Simulation summary

compound  space group  system  experiment  theory  remark  calculated band gap [eV]
ordered Sr0.25Ca0.75O  Pm-3m  under biaxial strain of +3% in the (001) plane  -  HSE06 hybrid DFT  -  4.80
TaNbVN3  Cm  -  -  HSE06 hybrid DFT  -  0.00
AlCuNiZr  P63mc  -  -  HISS  -  0.00
Ga5P3Sb2  R3m  +0.8% uniaxial strain along [11-20]  -  HISS  -  0.73
MgZnHg4Se4Te2  Cm  at 2 GPa  -  HSE06 hybrid DFT  -  0.80
Ti2ZrS3Se3  P3m1  -  -  HSE06+D3(BJ)  -  0.00
CuSi2  Fm-3m  -  -  OFR2  -  0.00
MnP-type vanadium monosulfide  -  under biaxial strain of +1% in the (001) plane  -  DFT (PBEsol)  -  0.00
Ga2Mg  R32  -  -  DFT-LDA  -  0.00
Sr2RaSe3  P-3m1  -  -  DFT (PBEsol)  doubtful: it relaxed to a cell whose proportions differ from the given one's by over 8%  1.95
InSbSe2  R-3m  -  -  DFT (PBEsol)  -  0.00
MnCaF6  R-3  uniaxial strain ∥ [0001]: -3%  -  HISS  -  6.86
Cu4NiAl  P4/mmm  -  -  HSEsol+SOC  -  0.00
GaCd2AgTe4  I-42m  under biaxial strain of +1% in the (001) plane  -  HSE06 hybrid DFT  -  1.30
ordered GaAs0.25P0.75  P-43m  -  GaAs0.25P0.75 (alloy, F-43m): band gap = 2.12 eV (300 K, indirect, single-crystal epitaxial film, optical measurement)  DSH  -  2.00
Cs3RbNa2As2  P3m1  on the lattice of Cs3RbNa2P2  -  SG4  -  0.33